First-principles data

r2SCAN+U run on Ni7CaO12 (space group Im-3, #204) finished: C_abs/V of a small sphere in water (400–700 nm) = 20 μm²/μm³, C_abs/V of a small sphere in water (700–1350 nm) = 11 μm²/μm³
r2SCAN meta-GGA run on AuAg8Pd2 (space group C2/m, #12) finished: C_abs/V of a small sphere in water (400–700 nm) = 31 μm²/μm³, C_abs/V of a small sphere in water (700–1350 nm) = 3.4 μm²/μm³
r2SCAN meta-GGA run on U2SeS (space group R-3m) finished: C_abs/V of a small sphere in water (400–700 nm) = 28 μm²/μm³, C_abs/V of a small sphere in water (700–1350 nm) = 5.8 μm²/μm³
r2SCAN meta-GGA run on HfZr3Sn2N2 (space group P3m1) finished: C_abs/V of a small sphere in water (400–700 nm) = 15 μm²/μm³, C_abs/V of a small sphere in water (700–1350 nm) = 5.7 μm²/μm³
r2SCAN meta-GGA run on CaIr4Ge6 (space group I-42m) finished: C_abs/V of a small sphere in water (400–700 nm) = 7.4 μm²/μm³, C_abs/V of a small sphere in water (700–1350 nm) = 5.2 μm²/μm³
r2SCAN meta-GGA run on SrLaAuIn (space group F-43m) finished: C_abs/V of a small sphere in water (400–700 nm) = 30 μm²/μm³, C_abs/V of a small sphere in water (700–1350 nm) = 6.5 μm²/μm³
r2SCAN meta-GGA run on RhCaSr3 (space group Ima2, #46) finished: C_abs/V of a small sphere in water (400–700 nm) = 40 μm²/μm³, C_abs/V of a small sphere in water (700–1350 nm) = 8.7 μm²/μm³
r2SCAN meta-GGA run on HfTaCo4 (space group F-43m) finished: C_abs/V of a small sphere in water (400–700 nm) = 11 μm²/μm³, C_abs/V of a small sphere in water (700–1350 nm) = 3.4 μm²/μm³